compound  space group  case  theory  softest optical mode frequency at q = 0 (negative if unstable) [1/cm]
Ag₂MnSnSe₄  I4̄2m, no. 121  cell parameters taken from Ag₂CdSnSe₄  DFT-PBEsol  36.95
anatase HfO₂  -  pressurized to 12 GPa  PET-OMAD-S (machine-learned potential)  110.0